DFT results

Q: What does GGA-PBEsol give for the (101) tetragonal BaPbCl$_4$ surface [P4/mmm] (12.2 Å film)?
A: The ionization potential (IP) is 6.9 eV.